Simulation summary

| crystal | system | theory | remark | result |
|---|---|---|---|---|
| a-SiO2 surface with 4.1 Si-CH3 moieties per nm² | one impact of a neutral 15 eV Ar atom, impinging along the normal, 0.1 Å off the middle of the widest gap between top atoms, lateral distances 1.83 Å to O sitting 1.7 Å below the top and 1.53 Å to O sitting 2.5 Å below the top, 0 K slab, depths referenced to the host's top atom (positive below, negative above) | r²SCAN molecular dynamics | the total energy wasn't well conserved; one trajectory, not a mean; a learned potential made the glass | kinetic energy of the target slab 52.3 fs into the simulation 2.43 eV; kinetic energy of the target slab 56.8 fs into the simulation 3.12 eV; kinetic energy of the target slab 107.8 fs into the simulation 4.43 eV; kinetic energy of the target slab 175.3 fs into the simulation 5.74 eV; kinetic energy of the target slab 296.8 fs into the simulation 4.46 eV; kinetic energy of the target slab 392.8 fs into the simulation 3.58 eV |
| half-monolayer O on Mo(110), (2×1) structure with O in threefold-coordinated hollow sites | one impact of a neutral 25 eV Kr atom, incident along the normal, on a line that passes 0.97 Å from Mo 0.1 Å below the top and 1.70 Å from Mo at the top, slab at 0 K, depths below the host's highest atom, negative above it | r²SCAN molecular dynamics | one trajectory, not a mean | kinetic energy of the target slab 1.3 fs into the simulation 0.00 eV; kinetic energy of the target slab 9.8 fs into the simulation 0.00 eV; kinetic energy of the target slab 18.4 fs into the simulation 0.00 eV; kinetic energy of the target slab 27.1 fs into the simulation 0.03 eV; kinetic energy of the target slab 36.3 fs into the simulation 0.55 eV; kinetic energy of the target slab 40.7 fs into the simulation 2.51 eV |
| initially bare Si(100), with buckled dimers (p(2×2)), after adding 13.5 F per nm² | one impact of a neutral 50 eV Ar atom, incident along the normal, aimed at a point 0.1 Å from the highest Si atom, on a line that passes 1.30 Å from F 0.8 Å above the top and 1.50 Å from F 0.6 Å above the top, slab at 0 K, depths below the host's highest atom, negative above it | r²SCAN molecular dynamics | one trajectory, not a mean | kinetic energy of the target slab 44.6 fs into the simulation 34.29 eV; kinetic energy of the target slab 66.6 fs into the simulation 18.19 eV; kinetic energy of the target slab 87.7 fs into the simulation 13.29 eV; kinetic energy of the target slab 108.7 fs into the simulation 11.24 eV; kinetic energy of the target slab 151 fs into the simulation 11.21 eV; kinetic energy of the target slab 401.1 fs into the simulation 8.51 eV |
| pristine (100) facet of MgO | one impact of a neutral 5 eV H atom, incident along the normal, aimed at a point 0.1 Å from the highest Mg atom, on a line that passes 0.10 Å from Mg at the top and 0.09 Å from O 2.1 Å below the top, slab at 0 K, depths below the host's highest atom, negative above it | r²SCAN molecular dynamics | one trajectory, not a mean | kinetic energy of the target slab 12.7 fs into the simulation 0.61 eV; kinetic energy of the target slab 14.8 fs into the simulation 0.54 eV; kinetic energy of the target slab 17 fs into the simulation 0.46 eV; kinetic energy of the target slab 58.4 fs into the simulation 0.43 eV |
| pristine (100) facet of TiN | one impact of a neutral 5 eV F atom, along the surface normal, projectile path 1.08 Å from N at the top and 1.12 Å from Ti 0.2 Å down from the top, 0 K slab, depths from the highest atom of the host, negative above it | r²SCAN molecular dynamics | the total energy wasn't well conserved; one trajectory, not a mean | kinetic energy of the target slab 1 fs into the simulation 0.00 eV; kinetic energy of the target slab 7.9 fs into the simulation 0.11 eV; kinetic energy of the target slab 14.7 fs into the simulation 0.51 eV; kinetic energy of the target slab 23.2 fs into the simulation 2.07 eV; kinetic energy of the target slab 26.2 fs into the simulation 3.35 eV; kinetic energy of the target slab 39 fs into the simulation 2.90 eV |
| β-phase Si3N4(0001) bearing NH2 and NH at 6.0 and 6.0 per nm², after addition of HCl at 2.7 per nm² | one impact of a neutral 25 eV Ar atom, incident along the normal, on a line that passes 1.67 Å from Cl 1.9 Å above the top and 1.51 Å from H 0.5 Å above the top, slab at 0 K, depths below the host's highest atom, negative above it | r²SCAN molecular dynamics | one trajectory, not a mean | kinetic energy of the target slab 201.1 fs into the simulation 7.21 eV; kinetic energy of the target slab 241.1 fs into the simulation 5.52 eV; kinetic energy of the target slab 362 fs into the simulation 4.25 eV |
| unterminated amorphous Al2O3 | one impact of a neutral 25 eV Ar atom, target at 0 K, bombarded at normal incidence, line of incidence 0.79 Å from O (0.6 Å below the surface) and 0.88 Å from Al (1.2 Å below), depth zero at the highest host atom, negative on the vacuum side | r²SCAN molecular dynamics | one trajectory, not a mean; a learned potential made the glass | kinetic energy of the target slab 56.5 fs into the simulation 10.36 eV; kinetic energy of the target slab 78 fs into the simulation 11.27 eV; kinetic energy of the target slab 99.2 fs into the simulation 9.96 eV; kinetic energy of the target slab 122.4 fs into the simulation 9.10 eV; kinetic energy of the target slab 143.9 fs into the simulation 10.31 eV; kinetic energy of the target slab 167 fs into the simulation 8.97 eV |
| m-HfO2(-111) fluorinated to 18.3 F atoms/nm² | one impact of a neutral 5 eV Cl atom, at normal incidence onto a 0 K slab, aimed 0.1 Å from the highest Hf, flight line 0.54 Å from F (1.8 Å above the top) and 0.10 Å from Hf (at the top), depth below the top host atom, heights above it negative | r²SCAN molecular dynamics | the total energy wasn't well conserved; one trajectory, not a mean | kinetic energy of the target slab 104.8 fs into the simulation 1.26 eV; kinetic energy of the target slab 140.8 fs into the simulation 1.69 eV; kinetic energy of the target slab 249.6 fs into the simulation 1.92 eV; kinetic energy of the target slab 363.6 fs into the simulation 1.72 eV; kinetic energy of the target slab 441.6 fs into the simulation 1.76 eV; kinetic energy of the target slab 567.6 fs into the simulation 1.39 eV |
| unterminated amorphous InGaZnO4 | one impact of a neutral 25 eV H atom, incidence along the normal, b = 1.69 Å to O at the top and b = 0.10 Å to In at depth 1.2 Å below the top, aimed 0.1 Å from the highest In atom, slab at 0 K, depths referenced to the host's highest atom, positive below, negative above | r²SCAN molecular dynamics | the pseudopotentials make the closest collision's repulsion too high; one trajectory, not a mean; a learned potential made the glass | kinetic energy of the target slab 0.1 fs into the simulation 0.00 eV; kinetic energy of the target slab 1 fs into the simulation 0.00 eV; kinetic energy of the target slab 1.9 fs into the simulation 0.00 eV; kinetic energy of the target slab 2.9 fs into the simulation 0.00 eV; kinetic energy of the target slab 3.8 fs into the simulation 0.02 eV; kinetic energy of the target slab 4.4 fs into the simulation 0.21 eV |